First-principles data

Calculations on monoclinic La2PtSi2 (C2/m) with DFT (r2SCAN) yield a degree of current spin polarization (negative when minority-spin dominated) of 0.0 %.